DFT results

Calculations on a vanadium atom occupying a Ge lattice site in orthorhombic germanium(II) sulfide [No. 62] (1 in 16) with DD-RSH-CAM yield a calculated gap between filled and empty levels of 1.752 eV, a net spin moment of the cell of 3 μB and a largest spin moment on one atom of 2.564 μB.
With mBEEF, we obtain for V<sub>As</sub><sup>0</sup> (site 2 of 3) in Al1 As3 Ga3 N1 [No. 25] (32-atom cell) a calculated gap between filled and empty levels of 0.000 eV.
Calculations on epsilon-indium(II) selenide with optPBE-vdW yield a calculated gap between filled and empty levels of 0.172 eV.
With TM, we obtain for Bi substituting for Ti (next to 3 S and 3 Se) in Ti2Pt3S5Se5 [P1] (1 in 4) a calculated gap between filled and empty levels of 0.000 eV.